PBEsol predicts that Ca migration by the interstitial mechanism in β-Ga2O3 in C2/m (path: the lowest for long-range travel along one line, charge +2) (remark: a rival form or path lies close; not checked against measurements) has a lowest principal value of the elastic dipole difference, saddle point minus orientation-averaged ground state (positive = expansive) of -7.3 eV, a ΔP2 (ΔP1 ≤ ΔP2 ≤ ΔP3), principal values of the saddle-point elastic dipole minus the orientation-averaged ground-state dipole, positive = expansive of 3.9 eV and a largest principal value of the saddle-point elastic dipole tensor relative to the orientationally averaged ground-state dipole tensor (positive for lattice expansion) of 13.5 eV.
PBEsol (partly with r2SCAN force constants) + T-matrix and Boltzmann transport gives a Hf substitutional on In in cubic In₂O₃ (In site with C2 symmetry, charge state +1, free-carrier scattering neglected, defect concentration 1 × 10²⁰ cm⁻³) (remark: the same calculation in r2SCAN missed its lab check on dopants that give free carriers) an average phonon-defect scattering rate at 0.5 THz due to the mass difference only of 0.0054 ns⁻¹, an average phonon-defect scattering rate at 1 THz due to the mass difference only of 0.095 ns⁻¹, an average phonon-defect scattering rate at 1.5 THz due to the mass difference only of 0.59 ns⁻¹, an average phonon-defect scattering rate at 2 THz due to the mass difference only of 2.8 ns⁻¹, an average phonon-defect scattering rate at 3 THz due to the mass difference only of 19 ns⁻¹ and an average phonon-defect scattering rate at 4 THz due to the mass difference only of 21 ns⁻¹.
PBE0-D3(BJ)//ωB97X-D3(BJ) predicts that H⁺ fragment ion production via e⁻ + Mo(O)HCl → MoOCl + H⁺ + 2e⁻ in the gas phase (remark: not checked against measurements) has a thermochemical onset at 0 K of 16.44 eV.
rev-vdW-DF2 predicts that the band of the bend of SiH bonded to Ge and two Si (2 modes per cell) at the reacting site before the step SiH2Cl2(g) → SiH2Cl* + Cl* (at two bonded surface atoms (bare Ge and bare Ge)) on Si(110) with adsorbed H covering the rest of the surface (1.3 nm² surface cell) has a harmonic freq. (intensity-weighted avg.) of 590 cm-1.
r2SCAN+rVV10 predicts that the reaction Si-O + HF → Si-F + H-O of one molecule with one Si-O bond in SiOₓ glass (x = 1.5, simulated as Si₄₄O₆₆) (at one 1.65 Å bond picked for a low transition state, with the attacked Si bonded to 3 O and 1 Si, and the leaving O to 2 Si at an angle of 136° to the bond, at the transition state) (remark: the glass is a bond-switching model; the highest of 2 saddles) has an imaginary frequency ωi of the unstable mode in an otherwise rigid glass of 173 cm-1, a separation between the Si under attack and the departing O of 1.83 Å, a d(Si–F) between the attacked atom and the F from the molecule of 2.07 Å, a r(F_mol···H_transferred) of 1.41 Å and an internuclear distance r from the migrating H to the leaving-group O of 1.05 Å.
harmonic transition-state theory on rev-vdW-DF2 gives the reaction MoNF2* → MoNF* + F* on Mo/N-terminated β-Mo2N(001) (remark: this method missed its lab check on barriers) a log10 of the forward rate constant in s⁻¹ at 200 °C of 7.3, a log10 of the forward rate constant in s⁻¹ at 300 °C of 8.4, a log10 of the forward rate constant in s⁻¹ at 400 °C of 9.1 and a log10 of the reverse rate coefficient in s⁻¹ per surface site at 300 °C, for unit coverages of the reacting species of 7.4.
r2SCAN+rVV10 with HSE06 band edges predicts that a P interstitial defect in AlSb (remark: a lower state may be missing; spin-orbit coupling matters here, and is left out; a charge may not be stable) has a (0/+1) charge transition level above the VBM of 0.66 eV, a (0/+1) charge transition level below the CBM of 1.10 eV, a (-1/0) charge transition level above the VBM of 0.74 eV and a (-1/0) charge transition level below the CBM of 1.02 eV.
r²SCAN predicts that a C substitutional on O complexed with a F substitutional on O in ordered Hf₀.₅Zr₀.₅O₂ in Pc (polar o-phase, Hf/Zr on alternating (001) planes, q = -1, at sites O (2 Hf at 2.12–2.24 Å, 2 Zr at 2.15–2.26 Å) and O (2 Zr at 2.03–2.16 Å, 1 Hf at 2.13 Å)) (remark: such values missed their lab check, which had only other elements; the frozen core may make Hf's shifts 10 to 20% too large) has an initial-state shift in Hf 4f core-electron binding energy (ΔCEBE) from its perfect-crystal value, for a single atom 1.8 Å from the defect center of -0.56 eV and an initial-state shift in Hf 4f core-electron binding energy (ΔCEBE) from its perfect-crystal value, for a single atom 3.2 Å from the defect center of -0.71 eV.
r2SCAN on HSE06 geometries predicts that a Ge substitutional on Al in corundum (Al₂O₃) (charge -2, spin 1/2, about C3 symmetry, nucleus: O with 4 Al at 1.87 to 1.99 Å, 2.86 Å from the atom with the most spin, mean of 3 alike) (remark: this charge is never the stable one; in a test radical the isotropic part was over 25% off the all-electron value) has an a_iso(¹⁷O) of -59.0 MHz and an axial component of the ¹⁷O hyperfine tensor, (A∥ − A_iso)/2 of -5.71 MHz.
ωB97X-D3(BJ) gives gaseous GaMe2(OAc)⁻ (doublet, rearranged, anion of: (acetato)dimethylgallium) (remark: the ion is at best metastable) a zero-point vibrational energy (ZPVE) of 3.310 eV.
PBEsol on HSE06 geometries gives a Zr substitutional on Si in α-quartz SiO₂ in P3₂21 (charge -1, spin 1/2, about C2 symmetry, nucleus: Zr with 4 O at 2.00 to 2.02 Å, part of the defect and with the most spin) (remark: a lower, rearranged state exists) a Voronoi atomic spin population ρ of 0.522 electrons.
HSE06 on r2SCAN+rVV10 geometries gives lanthanum-doped Hf₀.₅Zr₀.₅O₂, monoclinic P21/c polymorph, 6.25% cation-site substitution, 1.56% of O sites vacant as compensation (on a (111) polar-phase template at 0% epitaxial strain, in its own energetically favored orientation, one Hf₁₅Zr₁₅La₂O₆₃ quasirandom configuration) (remark: not checked against measurements; the monoclinic phase is strongly distorted) a calculated electronic band gap (counting any defect levels) of 4.96 eV.
PBE0-D3(BJ)//ωB97X-D3(BJ) predicts that the AsO₂⁺ + Br + 2e⁻ channel in electron ionization of gaseous AsO₂Br (remark: not checked against measurements) has a thermochemical onset at 0 K of 12.83 eV.
transition-state theory on r2SCAN+rVV10 predicts that one CO2 molecule in H-free amorphous silicon oxycarbide with 9 at.% C (Si₄₂C₁₀O₆₄ model) (remark: not checked against measurements; the glass is a bond-switching model; may hold only below about 10^3 Pa; for the intact gas, which may also react with the glass; uncertain by an order of magnitude or more; a real film may be far more permeable; in some cells one of the path's saddles is unconfirmed, so the barrier may be too low) has a log10 of the permeation coefficient in mol/(m·s·Pa) (low-pressure limit, 25 °C, median of 5 cells) of -22.3.
r2SCAN+rVV10//rev-vdW-DF2 gives Ni(acac)2 adsorbed on Ni/Si-terminated NiSi(111) precovered with 2.6 Si per nm² (1.54 nm² cell, acac: acetylacetonate) (remark: the same calculation in rev-vdW-DF2 missed its lab check on clean surfaces) an adsorbate binding energy (negative = attractive) of -2.38 eV.
detailed balance with unit sticking on optB88-vdW//rev-vdW-DF2 gives CH3NH2 adsorbed on Si-terminated hexagonal MoSi2(10-11) (remark: the same calculation in rev-vdW-DF2 missed its lab check on binding energies) a log10 of the desorption rate constant in s⁻¹ at 200 °C of 4.6, a log10 of the desorption rate constant in s⁻¹ at 300 °C of 6.7 and a log10 of the desorption rate constant in s⁻¹ at 400 °C of 8.2.
LDA predicts that the perovskite polymorph of SrSnO₃ ((001) thin film at a biaxial misfit strain of 0%, Pnma symmetry, a ≤ b in pseudocubic notation, single-domain state at 0 K, mechanically clamped) (remark: not checked against measurements) has an out-of-plane dielectric constant between fields of ±1 MV/cm of 15.6, an induced out-of-plane polarisation at a field of 1 MV/cm of 1.30 μC cm⁻² and a stored energy density U (E = 1 MV/cm, out of plane) of 0.65 J/cm³.
rev-vdW-DF2 predicts that the reaction O2* → 2 O* on Ru/Si-terminated CsCl-type RuSi(110) precovered with 13.4 O per nm² (supercell area of 0.97 nm²) (remark: this method missed its lab check on clean surfaces' barriers; the surface itself rearranges; the layer rearranges into a higher form than its reference, and a lower one may exist; an adsorbed state may be short-lived; it may split as it lands; the layer has a lower arrangement that the search missed; may include a further rebuilding of the surface; the path may rise further; only an estimate, as no saddle converged) has an ETS − EIS, with the adsorbed reactant as initial state of 0.15 eV.
HISS gives an O vacancy near the interface of amorphous ZrO2 on amorphous Al2O3 (0.1 Å into the amorphous Al2O3 from interface 1, total charge 0, reaction: the O vacancy + H2 → 2 H on its cations) (remark: one path at one site in one model; the H2 is bound to the site; a doubtful saddle; no saddle lies above both ends; not checked against measurements) a TS energy referenced to the separated reactants, neutral site and gas-phase H₂ of 0.74 eV.
rev-vdW-DF2 gives a single substitutional W impurity in the surface plane of Mo(100) (remark: this method missed its lab check on pure metals; a whole plane shifted sideways, so it may depend on the slab's size) an E_sub (W replacing Mo, solid W and Mo as references) of 0.37 eV and an E_segr from a like site at 4.6 Å depth to this site (negative if exothermic) of 0.36 eV.
ωB97M-V/C-PCM//B3LYP-D4 gives SiGe oxide etching by aqueous HF plus H₃O⁺ (cluster Ge(OH)₃-OSi(OH)₃, Ge-O bond broken) (1 M pre-complexed etchant, +3 explicit H2O, associative route) (remark: this method missed its lab check; the change with temperature is unreliable) a decadic logarithm of the Eyring–Polanyi rate per bond in s⁻¹ at 80 °C with the pre-formed etchant complex at 1 mol dm⁻³ of 6.4.
ωB97M-V//r2SCAN+rVV10 predicts that the etch step (*Ge)2SiF2 + F2(g) → (*Ge)SiF3 + *GeF (F2 breaking the Si-Ge back bond; once the site has reacted with 1 F2) on F-terminated Si₀.₅Ge₀.₅(100)-(2×1) surface with one F per dimer atom (site with one Si atom initially bonded to two F (1.58, 1.59 Å) and two Ge (2.37, 2.37 Å), 1.22 nm² surface cell) (remark: not checked against measurements; one random arrangement of the alloy) has a reaction energy from the separated reactants to the product of -7.15 eV and an energy change of reaction from isolated reactants to product, best site found of -7.28 eV.
HSE06 on r2SCAN geometries predicts that an O atom (bonded to 3 In and 1 Zn; 2.70 Å from the defect) at an O vacancy holding one H (charge -1; as H on metal; the missing O was bonded to 1 In and 3 Zn; nearest metals In at 1.4 Å, Zn at 2.2 Å, Zn at 2.4 Å, Zn at 3.0 Å and In at 3.2 Å) in amorphous InGaZnO4 (remark: such values missed their lab check; a learned potential made the glass; metals trap two of the electrons, and in HSE06 such forms are almost never as stable as charge +1; includes a lasting rearrangement of the glass) has a C_Q(¹⁷O) of 2.90 MHz.
r²SCAN gives the 10 O atoms (those within 4 Å of the defect) at an O vacancy (charge +2; the missing O was bonded to 2 In and 1 Ga; nearest metals In at 2.2 Å, In at 2.2 Å, Ga at 2.3 Å, Ga at 3.5 Å and Ga at 3.5 Å) in amorphous In-Ga mixed oxide with a molar In-to-Ga ratio of 1:1 (remark: not checked against measurements; a learned potential made the glass; without the cell's charged background, about 0.2 eV higher per unit of positive charge) a mean initial-state chemical shift in O 1s binding energy with respect to the same sites in the defect-free host of 0.32 eV.
PBE0-D3(BJ)//ωB97X-D3(BJ) gives the gas-phase dissociative electron attachment e⁻ + Ga(tBu)3 → Ga(tBu)2⁻ + tBu (remark: not checked against measurements) a thermochemical onset at 0 K of 1.27 eV.
r²SCAN gives an Au substitutional on Mg in MgO (+1 charge state with 2 unpaired e⁻) an Au–O distance to the 6 nearest O neighbors of 2.18 Å and a stretching force constant between gold and each of its 6 nearest oxygen atoms of 7.5 eV/Å².
transition-state theory on PBE0-D3(BJ) gives the gas-phase reaction In(OMe)3 + H2S → In(OMe)2(SH) + MeOH (remark: not checked against measurements; the reactants first form a complex; the barrier from the reactants' complex may be much higher) a log10 of the pseudo-first-order rate constant in s⁻¹ at 100 Pa of co-reactant and 400 °C of 6.3.
rev-vdW-DF2 gives solid Sn(C7H11N2)2 (C7H11N2 has SMILES CN(C)Cc1ccc[n-]1) (molecular solid, P21/c, 4 f.u. per primitive cell) (remark: this method missed its lab check on differences between like compounds; this functional's sublimation energies depend on the pseudopotentials) a ΔE_sub (static, no vibrations) of 128.1 kJ mol⁻¹, a sublimation enthalpy at 298 K from the static energy with a −2RT correction of 123.1 kJ mol⁻¹, a static sublimation energy without molecular relaxation of 132.4 kJ mol⁻¹ and a conformational energy change from the in-crystal to the relaxed gas-phase geometry of -4.3 kJ mol⁻¹.
transition-state theory on rev-vdW-DF2//r2SCAN+rVV10 gives the reaction O-[C4H12NSi]* + Ru(EtCp)2 → O-Ru(EtCp)* + [C4H12NSi]EtCp (Ru(EtCp)2 = bis(ethylcyclopentadienyl)ruthenium) at a full inhibitor layer of bis(dimethylamino)dimethylsilane (bound by SiMe2(NMe2)2 + H* → SiC4H12N* + C2H7N; 1.4 per nm²) on Cu2O(100) with 5.6 bridging OH per nm² (a model of copper's native oxide) (1.43 nm² cell, gas at 10 Pa) (remark: not checked against measurements; from a constrained structure, not a true saddle; with estimated vibrations) a lg(k/s⁻¹) for the reaction starting from the adsorbed state, 250 °C of -28.5.
LDA predicts that anatase TiO2 with 2 Sc for Ti and 1 O vacancy in 12 formula units (lowest arrangement found, stress-free, space group P1, the ideal anatase cell's axes a ≤ b, single domain at 0 K and fixed strain) (remark: the same calculation in r2SCAN+rVV10 missed its lab check; the cell is polar, so this may be a frozen ferroelectric's response) has a smallest principal component of the static permittivity tensor of 20.8, an intermediate principal static dielectric constant of 35.4 and a max. principal static k-value of 42.0.
LAK on r2SCAN geometries gives a Zn atom (bonded to 4 O; 3.79 Å from the defect) at an O vacancy (charge 0; the missing O was bonded to 1 Ga and 2 Zn; nearest metals Ga at 1.6 Å, Zn at 1.6 Å, Zn at 2.8 Å, Zn at 3.0 Å and Zn at 3.3 Å) in amorphous In-Ga-Zn oxide (In:Ga:Zn = 2:1:1) (remark: such values missed their lab check; a learned potential made the glass) a ⁶⁷Zn quadrupole coupling constant (C_Q) of 20.8 MHz.
DD-r2SCAN predicts that a Se substitutional on O in monoclinic HfO₂ in P2₁/c (O site, CN = 3 (Hf), d_avg = 2.08 Å, M = 0 μB (q = +6), 1 μB (q = +5), metastable at q = +5) (remark: it has rearranged away from the named sites; one charge is never the lowest (negative U); an unsure charge correction; such values missed their lab check) has an Eem for electron capture at q = +6 (vertical, if radiative) of 2.82 eV.